DFT results

compound, space group, case, functional, result
WNiCu2, "P4mm, no. 99", -, HISS, lowest zone-center optical phonon frequency (negative if imaginary) 117.2 cm-1
WO2Cl2, Pmc21, "-3% biaxial strain in the (100) plane, other dimensions held", rVV10, lowest zone-center optical phonon frequency (negative if imaginary) 19.31 cm-1
LiCuHfBr6, R3, -, r²SCAN+D3(BJ), lowest zone-center optical phonon frequency (negative if imaginary) 49.51 cm-1
Zr2GaP, "R-3m, no. 166", -, BLYP, lowest zone-center optical phonon frequency (negative if imaginary) 137.8 cm-1
PbS, "P2_1/m, no. 11", P = 1.5 GPa, r²SCAN, lowest zone-center optical phonon frequency (negative if imaginary) 34.12 cm-1
Ru2RhAl3, "Cmmm, no. 65", fixed Ru2NiAl3 cell, PBEsol, lowest zone-center optical phonon frequency (negative if imaginary) 137.7 cm-1
Al2CTe, "I-42d, no. 122", -, PBEsol, lowest zone-center optical phonon frequency (negative if imaginary) 107.1 cm-1
Rb2AgRhH6, "P-3m1, no. 164", "(0001) biaxial strain, ε = -4.5%", PBEsol, lowest zone-center optical phonon frequency (negative if imaginary) 40.50 cm-1; mean clamped-ion dielectric constant 3.996; orientationally averaged refractive index in the long-wavelength limit 1.999; optical birefringence (extraordinary minus ordinary) 0.482
zinc-blende CdSe, F-43m, -3% biaxial strain in the (110) plane, BLYP, lowest zone-center optical phonon frequency (negative if imaginary) 149.8 cm-1
CuAu-ordered GaAlN2, P-4m2, at 3 GPa, PBEsol, lowest zone-center optical phonon frequency (negative if imaginary) 252.0 cm-1; isotropic average of the lattice thermal conductivity tensor at 300 K 145.5 W/(m·K); κ_L perpendicular to c at 300 K 159.7 W/(m·K); κ_L along the c axis at 300 K 117.3 W/(m·K); Tr(κ_L)/3 at 300 K with zero isotopic mass variance 156.5 W/(m·K)
Nb2H, "C222, no. 21", -, PBEsol, lowest zone-center optical phonon frequency (negative if imaginary) 160.4 cm-1; total EPC strength λ 0.520; electron mean free path (EMFP) at 300 K 7.060 nm
La3SeS2, "P-3m1, no. 164", -, PBEsol, lowest zone-center optical phonon frequency (negative if imaginary) 92.57 cm-1; phonon contribution to the basal-plane electrical resistivity at 300 K 19.38 μΩ-cm; c-axis resistivity due to electron-phonon scattering at 300 K 18.76 μΩ-cm; total EPC strength λ 0.347; electron mean free path (EMFP) at 300 K 7.535 nm